First-principles data

diamond cubic Si (space group Fd-3m), Re on Si's site, in its lowest form at each charge / HSE06 (remark: a charge isn't stable at this strain) / change in formation energy at -2% biaxial strain in the (001) plane in the most favourable orientation (charge +1, Fermi level at the valence band top): 125 meV / change in formation energy at +2% biaxial strain in the (001) plane in the most favourable orientation (charge +1, Fermi level at the valence band top): 99 meV / change in formation energy at -1% strain under uniaxial stress along [110] in the most favourable orientation (charge +1, Fermi level at the valence band top): 82 meV / change in formation energy at +1% strain under uniaxial stress along [110] in the most favourable orientation (charge +1, Fermi level at the valence band top): 24 meV